Simulation summary

Sb substituting for W in W (Im-3m) (1 in 32) was studied in AM05 (remark: doubtful: it includes the strain energy of another functional's geometry), where its substitution energy E_sub equals 1.63 eV.
Within DFT-PBEsol, the point defect In_Cr (site 1 of 2) in Cr3C2 (Cmcm) (1 in 18) is found to have a substitution energy E_sub of 4.76 eV.
Within rev-vdW-DF2, the point defect Ge_Al (site 1 of 3) in In3Ga2Al3As8 (Cm) (1 in 9) (remark: doubtful: it includes the strain energy of another functional's geometry) is found to have a substitution energy E_sub of 1.40 eV.
The point defect Sn_Mg in CaMgCu (P21/c) (1 in 8) was studied in DFT-r2SCAN, where its substitution energy E_sub equals -1.13 eV.
Within DFT-PBEsol, the point defect Ge_Ga in Ti10Ga6C (P-31m) (1 in 18) is found to have a substitution energy E_sub of -0.83 eV.
Within r²SCAN+D3(BJ), the point defect Ti_La in La2Zr2O7 pyrochlore (1 in 8) (remark: doubtful: it includes the strain energy of another functional's geometry) is found to have a substitution energy E_sub of 3.16 eV.
The point defect In_Si in Sc4Ga3Si (Pmm2) (1 in 4) was studied in r²SCAN+SOC (remark: doubtful: it includes the strain energy of another functional's geometry), where its substitution energy E_sub equals 1.13 eV.
Within DFT-HSE06, the point defect Co_Cu (site 2 of 2) in enargite-type Cu3PSe4 (1 in 12) (remark: doubtful: it includes the strain energy of another functional's geometry) is found to have a substitution energy E_sub of -0.05 eV.